formula	symmetry	theory	result
La2WN3	Immm, orthorhombic	r2SCAN	density 8.78 g/cm³; energy above competing phases 54 meV/atom; cohesive energy 6.33 eV/atom; states at Fermi level 0.38 per eV per atom
NiSnS	Pca21	r2SCAN+rVV10	density 6.89 g/cm³; energy above competing phases 6 meV/atom; cohesive energy 4.27 eV/atom; states at Fermi level 0.10 per eV per atom
ordered Mg0.5Zn0.5S	P-4m2, tetragonal	r2SCAN+rVV10	density 3.06 g/cm³; energy above competing phases 44 meV/atom; cohesive energy 3.70 eV/atom
Mg3MoN4	Pmn2_1, orthorhombic	r2SCAN+rVV10	density 3.68 g/cm³; energy above competing phases -62 meV/atom; cohesive energy 4.86 eV/atom
La5C2Cl9	P-1, triclinic	r2SCAN	density 4.31 g/cm³; energy above competing phases -29 meV/atom; cohesive energy 5.21 eV/atom
PdSc7Hf16N16	Fmmm, orthorhombic	PBEsol	density 10.60 g/cm³; energy above competing phases 196 meV/atom; states at Fermi level 0.43 per eV per atom
CaBi4O9	Cmc2_1, orthorhombic	r2SCAN	density 8.32 g/cm³; energy above competing phases 0 meV/atom; cohesive energy 4.04 eV/atom
Y3Ni4P4	Immm, orthorhombic	r2SCAN	density 6.28 g/cm³; energy above competing phases 126 meV/atom; cohesive energy 5.17 eV/atom; states at Fermi level 0.32 per eV per atom
BaPt2Al	Pmmn, orthorhombic	r2SCAN	density 9.68 g/cm³; energy above competing phases 17 meV/atom; cohesive energy 5.23 eV/atom; states at Fermi level 0.36 per eV per atom
Hf2Co3Ni4	C2, monoclinic	r2SCAN	density 11.19 g/cm³; cohesive energy 5.34 eV/atom; states at Fermi level 0.755 per eV per atom
Ta2Ni5	Ibam, orthorhombic	r2SCAN	density 12.49 g/cm³; energy above competing phases 85 meV/atom; cohesive energy 5.85 eV/atom; states at Fermi level 0.95 per eV per atom
La3Ni3Al	Cmcm, orthorhombic	r2SCAN+rVV10	density 6.96 g/cm³; energy above competing phases 11 meV/atom; cohesive energy 4.81 eV/atom; states at Fermi level 0.80 per eV per atom